At the DFT-r2SCAN level, a neutral Cu-on-Al antisite defect (Cu(Al)) in hexagonal TiCuAl (P-6m2, #187) (36-atom simulation cell, with respect to the elemental phases) shows an E_form of 1.13 eV.
According to DFT (LDA), a neutral Ti-on-Ni antisite defect (Ti(Ni)) in monoclinic Ti3Ni4Si4 (C2/m, #12) (33-atom simulation cell, with respect to the elemental phases) (remark: doubtful: it includes the strain energy of another functional's geometry) has an E_form of 1.74 eV.
At the DFT-HSE06 level, a neutral Mg vacancy (V(Mg)) in tetragonal MgLa4Zn (P4/mmm, #123) (24-atom simulation cell, with respect to the elemental phases) (remark: doubtful: it includes the strain energy of another functional's geometry) shows an E_form of 1.13 eV.
According to DFT-HSE06, the neutral P self-interstitial (P(i)) in tetragonal La2PAs (P4/mmm, #123) (32-atom simulation cell, with respect to the elemental phases) (remark: doubtful: it includes the strain energy of another functional's geometry) has an E_form of 1.79 eV.
At the DFT-PBEsol level, a neutral Ag vacancy (V(Ag)) in monoclinic Mg8YAg4 (C2/m, #12) (26-atom simulation cell, with respect to the elemental phases) shows an E_form of 1.40 eV.
According to optB86b-vdW, a neutral In vacancy (V(In)) in trigonal Mg3La3AuIn2 (P31m, #157) (27-atom simulation cell, with respect to the elemental phases) (remark: doubtful: it includes the strain energy of another functional's geometry) has an E_form of 2.03 eV.
At the LAK level, a neutral Se vacancy (V(Se)) in rhombohedral Sc2BiSe (R3m, #160) (28-atom simulation cell, with respect to the elemental phases) (remark: doubtful: it includes the strain energy of another functional's geometry) shows an E_form of 4.25 eV.
At the PET-OMAD-S (machine-learned potential) level, a neutral Pt-on-As antisite defect (Pt(As)) (site 2 of 2) in hexagonal CaPtAs (P-6m2, #187) (36-atom simulation cell, with respect to the elemental phases) shows an E_form of 1.40 eV.